First-principles data

LAK on r2SCAN geometries run on amorphous oxide of Ga and Zn in the atomic ratio 2:1, Zn atom (bonded to 4 O; 3.61 Å from the defect) at an O vacancy (charge 0; the missing O was bonded to 2 Ga and 1 Zn; nearest metals Ga at 1.7 Å, Zn at 1.7 Å, Ga at 2.4 Å, Ga at 3.2 Å and Ga at 3.5 Å) (remark: such values missed their lab check; a learned potential made the glass) finished: C_Q(⁶⁷Zn) = -17.3 MHz
r2SCAN+rVV10 on rescaled r2SCAN geometries run on TaN [P6̄m2], Cl bound to the Ta vacancy (remark: not checked against measurements; the small cell strains the interstitial, raising its energy) finished: log10 of the vacancy-to-host-atom ratio at which half of the chlorine is trapped at 100 °C = -80.3, log10 of the vacancy-to-host-atom ratio at which half of the chlorine is trapped at 400 °C = -44.7, log10 of the vacancy-to-host-atom ratio at which half of the chlorine is trapped at 800 °C = -28.2
optB88-vdW//rev-vdW-DF2 run on CH₃CH₂O on Ru(0001) with 5.9 preadsorbed Cl atoms per nm², 1.02 nm² cell (remark: the same calculation in rev-vdW-DF2 missed its lab check on clean surfaces) finished: E_form (ref. CH₄(g), H₂O(g), H₂(g)) = 0.97 eV, change in adsorbate binding energy from the clean surface (positive = weakened, negative = strengthened) = 0.35 eV
BEEF-vdW on rev-vdW-DF2 geometries run on pristine MgO(100), ordered monolayer of the carboxylic acid C9H18O2 (R-COOH → RCOO* + H*, R = octyl, H* on a surface anion), 3.79 molecules per nm², 1 per cell (remark: not checked against measurements) finished: SAM formation energy per molecule vs the unfunctionalized surface and gas-phase precursor (negative if exothermic) = -1.69 eV
r2SCAN run on amorphous In-Ga-Zn-O (In:Ga:Zn = 2:3:1), In atom (bonded to 6 O; 3.26 Å from the defect) at an O vacancy holding two H (charge 0; as two H on metals; the missing O was bonded to 1 In and 2 Ga; nearest metals Ga at 2.0 Å, In at 2.1 Å, Ga at 2.5 Å, In at 3.0 Å and Ga at 3.4 Å) (remark: not checked against measurements; a learned potential made the glass; with the core hole its sign may differ) finished: initial-state In 1s core-level shift (CLS) from the mean In binding energy in the defect-free film = 0.09 eV, In 1s binding energy shift in the initial-state approximation, relative to the same atom without the defect = 0.18 eV
rev-vdW-DF2 run on Al(CH3CH(CH2)CH3)(Me-amd) adsorbed on Al-terminated NiAl(100), Me-amd: N,N'-dimethylacetamidinate finished: longest C-N bond length in the adsorbate = 1.54 Å
r2SCAN+rVV10 run on GaMe3 adsorbed on Ge(110), with one H on each top Ge atom, coverage 0.74 per nm², intact finished: energy cost of deforming the surface to its adsorbed geometry = 0.01 eV, adsorbate distortion energy = 0.04 eV, interaction energy between the distorted adsorbate and distorted surface = -0.49 eV, non-local van der Waals contribution to the adsorption energy = -0.26 eV
ωB97M-V/SMD//B3LYP-D4 run on third intermediate in the aqueous cleavage of the Si-Si bond of SiH(NH2)2-SiH3 (a cluster model of silicon-rich nitride) by water, 3 further explicit waters, in pure water, associative path; at this point: adduct finished: Wiberg bond index of the Si–Si bond to the leaving group = 0.81, net atomic charge of the silicon centre from intrinsic atomic orbitals = 1.22 e, IAO charge q(Si) of the leaving atom = 0.18 e
harmonic transition-state theory on optB88-vdW//rev-vdW-DF2 run on H₂O₂* → 2 OH* step on the Mo(110) surface at an EtCp precoverage of 2.3 per nm², 1.75 nm² cell (remark: the same calculation in rev-vdW-DF2 missed its lab check on clean surfaces' barriers; no saddle, as the path falls straight to the products) finished: log10 k_b (s⁻¹ per site, unit coverages) at 300 °C = -32.5
r2SCAN+rVV10 run on hydroxylated monoclinic HfO₂(001), with 7.6 bridging OH per nm², reaction O-H* + O-BCl2* → (O)2BCl* + HCl (later ligand exchange; following O-H* + BCl3 → O-BCl2* + HCl; the grafted B is bonded to two O of the surface), 1.06 nm² cell (remark: this method missed its lab check on barriers; a lower path may exist; the path ends above the lowest product, and the step's own rise may be far lower; the products lie above the transition state; the saddle covers only part of the step) finished: overall E_a (max. rise from any state to a later state, incl. desorption) = 1.76 eV
HSE06 run on ferroelectric LiNbO3 [R3c], B on Nb's site finished: nearest-neighbour B–O distance, charge state +4 = 1.37 Å, distance of the B atom from the lattice site, charge +4 = 1.56 Å, nearest-neighbour B–O distance, charge state +3 = 1.38 Å, distance of the B atom from the lattice site, charge +3 = 1.54 Å, nearest-neighbour B–O distance, charge state -2 = 1.39 Å, distance of the B atom from the lattice site, charge -2 = 1.01 Å
r2SCAN run on amorphous oxide of Ga and Zn in the atomic ratio 1:5, O atom (bonded to 5 Zn; 3.92 Å from the defect) at interstitial H (charge -1; as H on metal; nearest metals Zn at 1.8 Å, Zn at 1.8 Å, Zn at 2.6 Å, Zn at 2.8 Å and Zn at 2.8 Å) (remark: such values missed their lab check; a learned potential made the glass; usually not the lowest form at this charge) finished: nuclear quadrupole coupling constant C_Q of ¹⁷O = 2.67 MHz, electric field gradient asymmetry parameter = 0.46
ωB97M-V//r2SCAN+rVV10 run on bulk LaF3 [P-3c1], etch reaction LaF3(s) + 3 CF3COOH(g) → La(CF3COO)3(g) + 3 HF(g) (remark: only r2SCAN+rVV10 has a lab check's verdict) finished: overall reaction energy, normalised to the number of atoms removed = 4.26 eV
HSE06 on r2SCAN geometries run on amorphous In-Ga oxide (In:Ga = 1:1), Ga atom (bonded to 4 O; 3.93 Å from the defect) at an O vacancy holding one H (charge +1; as H on metal; the missing O was bonded to 1 In and 2 Ga; nearest metals Ga at 1.6 Å, In at 2.2 Å, Ga at 2.8 Å, In at 3.4 Å and Ga at 3.6 Å) (remark: such values missed their lab check; a learned potential made the glass; includes a lasting rearrangement of the glass) finished: ⁷¹Ga NMR quadrupolar coupling parameter C_Q = 26.1 MHz
HSE06-D3(BJ)//r2SCAN+rVV10 with a ωB97M-V cluster correction run on Si(110), with one H on each top Si atom, etch step (*Si)SiCl3 → *SiCl + SiCl2(g) (SiCl2 leaving; once the site has reacted with 2 HCl), 1.25 nm² cell (remark: not checked against measurements; may include the relief of strain in an etched pit; other bonds change too) finished: reaction energy to the adsorbed final state, before desorption = -1.05 eV
r2SCAN+rVV10 run on α-AlF₃(011̄2) with one extra AlF₃ formula unit, ligand transfer F* + B(CH3)3 → CH3* + BF(CH3)2, which hands CH3 to the added Al atom (originally bonded to 5 F), 1.92 nm² cell (remark: the saddle covers only a later part of the step) finished: zero-point correction to the activation barrier from the adsorbed state = -0.03 eV, zero-point energy correction to the transition-state energy, relative to the separated reactants = 0.05 eV